With DFT-r2SCAN, we obtain for In2Ga2GeO8 (space group C2/m) a shortest bond length from Ga to its first coordination sphere of 1.840 Å and a distance from Ga to its farthest first-shell neighbor of 1.880 Å.
Calculations on ordered In0.2Ga0.8N (space group Cm) with DFT-r2SCAN yield a shortest bond length from Ga to its first coordination sphere of 1.931 Å and a distance from Ga to its farthest first-shell neighbor of 1.973 Å.
With DFT-r2SCAN, we obtain for In5GaP4Sb2 (space group Cm) a shortest bond length from Ga to its first coordination sphere of 2.368 Å and a distance from Ga to its farthest first-shell neighbor of 2.636 Å.
With DFT-r2SCAN, we obtain for Al2InGa5As7Sb (space group Pm) a shortest bond length from Ga to its first coordination sphere of 2.436 Å and a distance from Ga to its farthest first-shell neighbor of 2.507 Å.
With DFT-HSE06, we obtain for AgGaSe2O8 (space group C2/m) a shortest bond length from Ga to its first coordination sphere of 1.935 Å and a distance from Ga to its farthest first-shell neighbor of 1.994 Å.
Calculations on Ga7AlN4P4 (space group P3m1) (+1.12% shear strain between [0001] and [11-20]) with DFT-r2SCAN (remark: doubtful: the differences between the cells may be largely numerical noise or rounding) yield a shortest bond length from Ga to its first coordination sphere of 1.942 Å and a distance from Ga to its farthest first-shell neighbor of 2.356 Å.
Calculations on ordered In4.5Ga0.5Pb (space group P4/mmm) (+1.5% biaxial strain in the (010) plane) with DFT-r2SCAN (remark: doubtful: the k-mesh, or the interpolation on it, may be too coarse) yield a shortest bond length from Ga to its first coordination sphere of 3.134 Å, a distance from Ga to its farthest first-shell neighbor of 3.585 Å and a strain perpendicular to the (010) plane of -1.978 %.
Calculations on In2Al5GaTe4S4 (space group Cm) with HSE06+D3 yield a shortest bond length from Ga to its first coordination sphere of 2.443 Å and a distance from Ga to its farthest first-shell neighbor of 2.508 Å.
Calculations on Ba2Ag2Zn4GaPb (space group C2) with DFT-r2SCAN yield a shortest bond length from Ga to its first coordination sphere of 2.524 Å and a distance from Ga to its farthest first-shell neighbor of 2.632 Å.
With DFT-HSE06, we obtain for Ga2STe2 (space group Imm2) (+1.5% biaxial strain in the (100) plane, other dimensions held) (remark: doubtful: two programs disagree under PBEsol) a shortest bond length from Ga to its first coordination sphere of 2.233 Å and a distance from Ga to its farthest first-shell neighbor of 2.233 Å.
Calculations on Ga2S3 (gallium(III) sulfide) (space group Cm) with DFT-r2SCAN yield a shortest bond length from Ga to its first coordination sphere of 2.184 Å and a distance from Ga to its farthest first-shell neighbor of 2.374 Å.
With DFT-HSE06, we obtain for ZnGa2S2TeSe (space group P1) (+1.6% uniaxial strain along [001]) (remark: doubtful: two programs disagree under PBEsol) a shortest bond length from Ga to its first coordination sphere of 2.310 Å.